c-C5(ads) → CCCCC(ads) on Ru(0001), ring-C5: a ring of bare carbon atoms | harmonic transition-state theory on rev-vdW-DF2 (remark: this method missed its lab check on barriers) | log10 k$_{fwd}$ (s⁻¹) at 200 °C: 9.6 | log10 k$_{fwd}$ (s⁻¹) at 300 °C: 10.3 | log10 k$_{fwd}$ (s⁻¹) at 400 °C: 10.7 | common logarithm of the rate constant of the back reaction in s⁻¹ at 300 °C: -4.0